WC run on B6 Hf1 V2 (No. 166) (remark: doubtful: it includes the strain energy of another functional's geometry) finished: HfB2–VB2 mixing energy (P6/mmm endmembers as reference) = 79.13 meV/atom